Simulation summary

CaCoPtGe2 (space group I-4m2)
functional: DFT (r2SCAN)
formation energy from the elements: -0.62 eV/atom

Nd3Si2O8Cl (space group Pnma)
functional: DFT (r2SCAN)
formation energy from the elements: -3.45 eV/atom

C6H10O3N2·H2O (space group P1)
functional: r2SCAN+rVV10
formation energy from the elements: -0.50 eV/atom

Ca2Ni3Si2 (space group C2/m)
functional: DFT (r2SCAN)
formation energy from the elements: -0.52 eV/atom

Rb8Ga5H15 (space group Fd-3)
functional: DFT (r2SCAN)
formation energy from the elements: -0.28 eV/atom

MgFeGa (space group P4/nmm)
functional: DFT (r2SCAN)
formation energy from the elements: -0.05 eV/atom

Pt5SiBi (space group P4/mmm)
functional: DFT (r2SCAN)
formation energy from the elements: -0.35 eV/atom

Tl2MnAcCl8 (space group P-1)
functional: r2SCAN+U+rVV10
formation energy from the elements: -1.70 eV/atom